First-principles data

We ran DFT-r2SCAN on Si3Ge (P-4m2) containing 1.5×10²¹ Ga atoms/cm³ in place of 12.5% of the Ge atoms (ordered alloy, periodic dopants in charge state q = 0, undoped lattice parameters from r2SCAN, w/o SOC) (remark: the same calculation in HSE06 missed its lab check) and found that its calculated doping-induced band gap change between the host-like band edges is -0.063 eV.
When Hf-substituted InGaZnO4 (R3m, 11.1% of the Zn sublattice, 1.4×10²¹ cm⁻³) (crystal with separate Ga and Zn layers, neutral dopants in a periodic supercell, undoped r2SCAN lattice parameters, without SOC) is calculated with HSE06 on r²SCAN geometries (remark: this method missed its lab check), the calculated doping-induced band gap change between the host-like band edges is -0.116 eV.
When Se-doped SnO2 (P42/mnm, 2.08% of O sites substituted, 1.1×10²¹ cm⁻³) (periodic array of neutral dopants, at the undoped r2SCAN lattice, site symmetry m, no spin-orbit coupling) is calculated with HSE06 on r²SCAN geometries (remark: this method missed its lab check; another form is close in energy, and other methods may prefer it; other states lie between the host-like edges), the calculated doping-induced band gap change between the host-like band edges is 0.191 eV.
When Zr-doped SnO2 (P42/mnm, 4.17% of Sn sites substituted, 1.1×10²¹ cm⁻³) (periodic charge-neutral doping, pristine r2SCAN lattice constants, SOC not included) is calculated with LAK on r²SCAN geometries (remark: the same calculation in HSE06 missed its lab check), the calculated doping-induced band gap change between the host-like band edges is 0.181 eV.
We ran HSE06 on r²SCAN geometries on Tl-substituted InGaZnO4 (R3m, 11.1% of the In sublattice, 1.4×10²¹ cm⁻³) (crystal with separate Ga and Zn layers, neutral dopants in a periodic supercell, undoped r2SCAN lattice parameters, without SOC) (remark: this method missed its lab check) and found that its calculated doping-induced band gap change between the host-like band edges is -0.140 eV.
We ran LAK on r²SCAN geometries on bulk InAs (F-43m) in which 1.56% of the indium sites are occupied by beryllium (impurity density 2.8×10²⁰ cm⁻³) (periodically repeated neutral impurity, at the pure host's r2SCAN+rVV10 lattice constants, SOC not included) (remark: the same calculation in HSE06 missed its lab check) and found that its calculated doping-induced band gap change between the host-like band edges is 0.007 eV.
We ran DFT-r2SCAN on Mo-doped SnO2 (P42/mnm, 4.17% of Sn sites substituted, 1.1×10²¹ cm⁻³) (periodic charge-neutral doping, pristine r2SCAN lattice constants, SOC not included) (remark: the same calculation in HSE06 missed its lab check; dopant states pin the Fermi level, so the carrier count is an estimate) and found that its calculated doping-induced band gap change between the host-like band edges is 0.149 eV.
When 4H-SiC (P63mc) with N on 0.781% of the C sites (3.8×10²⁰ cm⁻³) (periodic array of neutral dopants, site beside 4 Si (hexagonal), at the undoped r2SCAN lattice, site symmetry 3m, no spin-orbit coupling) is calculated with TASK on r²SCAN geometries (remark: the same calculation in HSE06 missed its lab check; another form is close in energy, and other methods may prefer it), the calculated doping-induced band gap change between the host-like band edges is -0.013 eV.
We ran TASK on r²SCAN geometries on ZnO (P63mc) with Ti on 2.08% of the Zn sites (8.8×10²⁰ cm⁻³) (periodic array of neutral dopants, at the undoped r2SCAN lattice, no spin-orbit coupling) (remark: the same calculation in HSE06 missed its lab check) and found that its calculated doping-induced band gap change between the host-like band edges is -0.037 eV.
We ran DFT-r2SCAN on Ge (Fd-3m) with As on 1.85% of the Ge sites (8.1×10²⁰ cm⁻³) (periodic array of neutral dopants, at the undoped r2SCAN lattice, no spin-orbit coupling, conduction band edge taken at L) (remark: the same calculation in HSE06 missed its lab check; the band edge that is followed isn't the host's outermost in this method) and found that its calculated doping-induced band gap change between the host-like band edges is -0.055 eV.
When Si3Ge (P-4m2) with In on 2.08% of the Si sites (7.5×10²⁰ cm⁻³) (ordered alloy, periodic array of neutral dopants, site beside 2 Si and 2 Ge, at the undoped r2SCAN lattice, site symmetry mm2, no spin-orbit coupling) is calculated with LAK on r²SCAN geometries (remark: the same calculation in HSE06 missed its lab check; another form is close in energy, and other methods may prefer it), the calculated doping-induced band gap change between the host-like band edges is -0.132 eV.
We ran LAK on r²SCAN geometries on GaN (P63mc) with O on 2.78% of the N sites (1.2×10²¹ cm⁻³) (periodic array of neutral dopants, at the undoped r2SCAN lattice, no spin-orbit coupling) (remark: the same calculation in HSE06 missed its lab check) and found that its calculated doping-induced band gap change between the host-like band edges is -0.143 eV.